Simulation summary

BeHgSe₃Zn (Imm2)
functional: DFT (PBEsol)
remark: doubtful
low-frequency dielectric constant: 14.7

Ga2BiSb (P-4m2)
functional: TM
mixing energy relative to GaSb and GaBi in the F-43m structure: 7.110 meV/atom